DFT results

LDA+U gives trigonal MgCo7O8 [P3m1] (remark: not the ground state) a hole mass (harmonic mean over directions) of 0.760 m_e and a largest spin moment on one atom of 2.718 μB.

PBEsol predicts that trigonal ordered W0.25Mo0.75S1.75Se0.25 [P3m1] (-1% biaxial strain parallel to (0001)) has a hole mass (harmonic mean over directions) of 1.046 m_e.

PBEsol predicts that monoclinic HfSiO4 [P2_1] (-1% biaxial strain parallel to (001)) (remark: doubtful) has a hole mass (harmonic mean over directions) of 3.144 m_e.

PBE predicts that tetragonal ordered MgS0.5Te0.5 [P4/mmm] (pressurized to 2 GPa) (remark: doubtful) has a hole mass (harmonic mean over directions) of 0.361 m_e.

LDA gives hexagonal AlBNP [P-6m2] (in the GaBNP lattice) a hole mass (harmonic mean over directions) of 0.209 m_e.

PBEsol predicts that Si8CGe7 [C2] (+1.5% biaxial strain in the (001) plane, other dimensions held) (remark: doubtful: the gap is so narrow that the bands may be inverted) has a hole mass (harmonic mean over directions) of 0.179 m_e.

GFN1-xTB (tight binding) gives monoclinic ordered Sn0.1Si0.4Ge0.5 [Cm] (uniaxially strained by +2.4% along [001], zero transverse strain) a hole mass (harmonic mean over directions) of 0.153 m_e, an energy relative to the unstrained cell of 5.531 meV/atom and a uniaxial stress, positive in tension of 3.020 GPa.

LDA predicts that Ca2HfZrO6 [Fm-3m] (at 3 GPa) (remark: doubtful) has a hole mass (harmonic mean over directions) of 1.205 m_e.

PBEsol gives In2Sn2O7 [C2/m] (at 6 GPa) a hole mass (harmonic mean over directions) of 2.409 m_e.

r2SCAN gives LiAgCl2 [R-3m] (-2% uniaxial strain along [0001]) a hole mass (harmonic mean over directions) of 1.082 m_e, an energy relative to the unstrained cell of 0.923 meV/atom and a uniaxial stress, positive in tension of -0.753 GPa.

PBEsol predicts that triclinic TlKAs2F12 [P-1] (remark: doubtful) has a hole mass (harmonic mean over directions) of 6.339 m_e.

PBE gives orthorhombic ordered Ga0.5Al0.5P [Pmc2_1] (shear strain of +1.12% between the [010] and [001] directions) a hole mass (harmonic mean over directions) of 0.340 m_e, an energy relative to the unstrained cell of 0.324 meV/atom and a shear stress of 0.442 GPa.

PBE+D3(BJ) gives VAsO5 [P-1] (remark: doubtful) a hole mass (harmonic mean over directions) of 7.229 m_e.

PBEsol+D3(BJ) predicts that MgZnO2 [R3m] (+2.4% biaxial strain in the (0001) plane, other dimensions held) (remark: doubtful) has a hole mass (harmonic mean over directions) of 0.671 m_e.

GLLB-SC predicts that a sheet of CuAlI4 (+1% biaxial strain in its plane) has a hole mass (harmonic mean over directions) of 0.708 m_e.

PBE gives trigonal Se [P3_121] a hole mass (harmonic mean over directions) of 0.221 m_e. In the lab, it shows a hole mass of 1.4 m_e (trigonal, density-of-states).

LDA gives tetragonal Ba2ZrSnO6 [P4/mmm] a hole mass (harmonic mean over directions) of 1.199 m_e.

PW91 gives trigonal YGa2Al3N6 [P3m1] (+3% biaxial strain parallel to (11-20)) a hole mass (harmonic mean over directions) of 0.505 m_e, an energy relative to the unstrained cell of 22.14 meV/atom and a mean in-plane stress, positive in tension of 9.780 GPa.

rSCAN predicts that a nanosheet of CdSeMoO6 (both in-plane lattice constants changed by -1.5%) (remark: doubtful) has a hole mass (harmonic mean over directions) of 2.625 m_e.

vdW-DF-C09 predicts that trigonal ordered W0.5Mo0.5SSe [P3m1] (+0.75% biaxial strain parallel to (0001)) has a hole mass (harmonic mean over directions) of 0.731 m_e.

PBE+D3(BJ) predicts that orthorhombic ZnSnO2 [Imma] has a hole mass (harmonic mean over directions) of 0.940 m_e.

GLLB-SC gives monoclinic SnGe2S3 [Cm] a hole mass (harmonic mean over directions) of 0.496 m_e.

PBEsol predicts that orthorhombic RbCaI3 [Pnma] has a hole mass (harmonic mean over directions) of 0.725 m_e.

r2SCAN gives cubic Cs2NiF6 [Fm-3m] a hole mass (harmonic mean over directions) of 5.143 m_e.